{"formula": "Ru(0001)-p(2×2)-O (θ = 1/4, hcp sites)", "case": "surface Ru atom (bonded to O and 9 Ru, and to Br of the adsorbate; 1.1 Å below the adsorbate-free surface's top heavy atom; one of 3 alike) beside reacted HBr (split into Br (on Ru) and H (on Ru)), adsorbed at a surface density of 0.99 × 10¹⁴ per cm²", "xc": "PBEsol ΔSCF on r2SCAN+rVV10 geometries", "remark": "other products may be lower", "core-level Ru 3d5/2 binding energy (from the Fermi level, calibrated to one measured line) [eV]": 280.19, "core-level Ru 3d5/2 binding-energy shift (relative to the substrate's own line) [eV]": 0.20}
{"formula": "gas-phase ion-pair formation e⁻ + SiF2(NEt2) → SiF2⁻ + NEt2⁺ (rearranged) + e⁻", "xc": "PBE0-D3(BJ)//ωB97X-D3(BJ)", "remark": "not checked against measurements", "thermochemical threshold energy at 0 K [eV]": 6.80}
{"formula": "diamond cubic Si", "sg": "Fd-3m", "case": "interstitial Mg, charge +2, atom: Mg with 10 Si at 2.50 to 2.78 Å, part of the defect", "xc": "PBEsol ΔSCF on r2SCAN geometries", "remark": "such values missed their lab check, which had only other elements; one k-point can split like atoms by about 0.3 eV; the frozen core may make Mg's shifts 10 to 20% too large; less sure, as charge may have moved towards the hole", "core-level Mg 2p binding-energy shift (relative to Mg on Si's site at charge -2) [eV]": 3.64}
{"formula": "w-AlN with 6.25% Si and 2.08% compensating vacancies on the cation sublattice", "case": "(0001)-oriented film at -2% biaxial strain, single Al₄₄Si₃N₄₈ special quasirandom structure, monodomain", "xc": "r²SCAN", "remark": "not checked against measurements", "elastic constant C11 [GPa]": 435, "elastic constant C12 [GPa]": 164, "elastic constant C13 [GPa]": 105, "elastic constant C33 [GPa]": 430, "elastic constant C44 [GPa]": 112}
{"formula": "amorphous In-Ga-Zn-O (In:Ga:Zn = 1:1:4)", "case": "O atom (bonded to 4 Zn; 2.72 Å from the defect) at interstitial H (charge +1; as a hydroxyl; nearest metals Zn at 2.3 Å, Zn at 2.4 Å, Zn at 2.5 Å, Zn at 2.6 Å and In at 2.7 Å)", "xc": "r²SCAN", "remark": "not checked against measurements; a learned potential made the glass; without the cell's charged background, about 0.2 eV higher per unit of positive charge; with the core hole its sign may differ", "initial-state O 1s binding-energy shift (relative to its element's mean in the defect-free film) [eV]": -0.25, "initial-state O 1s binding-energy shift (relative to the same atom without the defect) [eV]": 0.05}
{"formula": "the reaction MoCl5* → MoCl4* + Cl* on Mo(110) precovered with 10.7 O per nm²", "case": "1.12 nm² cell", "xc": "optB88-vdW//rev-vdW-DF2", "remark": "the same calculation in rev-vdW-DF2 missed its lab check on clean surfaces' barriers; the layer rearranges into a higher form than its reference, and a lower one may exist; it may split as it lands; the layer has a lower arrangement that the search missed; further bonds break past the saddle", "activation barrier from the adsorbed reactant [eV]": 0.60}
{"formula": "clean W(110) surface", "case": "Si atom (in C6H17N3Si; bonded to 3 N, and to 2 W of the surface) of reacted SiH(NMe2)3 (split into C6H18N3Si (on W) and H (on W)), adsorbed at a surface density of 0.88 × 10¹⁴ per cm²", "xc": "RPBE ΔSCF on r2SCAN+rVV10 geometries", "remark": "not checked against measurements; other products may be lower", "core-level Si 2p3/2 binding-energy shift (relative to Si bonded to H and 3 N in gaseous SiH(NMe2)3, after adding the adsorbate-free surface's work function) [eV]": -0.22}
{"formula": "a free-standing (110) film of 5 cation layers cut from tetragonal (P42/nmc) ZrO2", "case": "indexed on a 3.6 × 3.6 × 5.2 Å cell, bare, held to its symmetry", "xc": "one-shot HSE06 on r2SCAN+rVV10 orbitals and geometries", "remark": "this method missed its lab check; keeps its phase only while its symmetry is held; the k-mesh can miss a band edge", "ionisation energy (from the bulk band edge, mean of both faces) [eV]": 8.81}
{"formula": "I adsorbed on clean Cu(110), coverage 5.6 nm⁻²", "case": "reaction HI(g) → I(surface) + 1/2 H2(g), simulation cell with a 0.72 nm² cross-section parallel to the surface", "xc": "r2SCAN+rVV10", "remark": "this method missed its lab check", "mean reaction energy (from zero up to this coverage) [eV]": -2.22}
{"formula": "ring ligand loss from adsorbed Ru(cyclo[CH₂CHCHCHCHCH]) to give Ru* and cyclo[CH₂CHCHCHCHCH]* on the Al termination of RuAl(100)", "xc": "RPBE//rev-vdW-DF2", "remark": "DFT didn't follow the whole path", "activation barrier from the adsorbed reactant [eV]": 2.39}
{"formula": "Ca₂InN", "sg": "Cmcm, orthorhombic", "case": "r2SCAN-optimized geometry with lattice parameters a < c < b", "xc": "LAK + Boltzmann transport with a constant mean free path", "remark": "not checked against measurements", "transverse orbital magnetoresistance Δρ/ρ (averaged over three axes, with field times mean free path at 100 T nm) [%]": 1.7, "transverse orbital magnetoresistance Δρ/ρ (averaged over three axes, with field times mean free path at 1000 T nm) [%]": 66, "longitudinal orbital magnetoresistance Δρ/ρ (averaged over three axes, with field times mean free path at 100 T nm) [%]": 0.41, "longitudinal orbital magnetoresistance Δρ/ρ (averaged over three axes, with field times mean free path at 1000 T nm) [%]": 13}
{"formula": "β-Si3N4(0001) with 6.0 OH and 6.0 NH per nm²", "case": "reaction Ru(tmm)(CO)3 → Ru(tmm)(CO)2* + CO (Ru(tmm)(CO)3 = tricarbonyl(trimethylenemethane)ruthenium) at a full inhibitor layer of bis(dimethylamino)dimethylsilane (bound by SiMe2(NMe2)2 + H* → SiC4H12N* + C2H7N; 2.0 per nm²), less one molecule per cell,, 1.50 nm² cell, gas at 10 Pa", "xc": "transition-state theory on rev-vdW-DF2//r2SCAN+rVV10", "remark": "not checked against measurements; the reference layer relaxed to a lower form; the slab has a lower form; with estimated vibrations", "log10 of the net rate per site in s⁻¹, ignoring competing reactions (150 °C)": -13.6, "log10 of the net rate per site in s⁻¹, ignoring competing reactions (250 °C)": -11.0, "log10 of the net rate per site in s⁻¹, ignoring competing reactions (350 °C)": -9.2}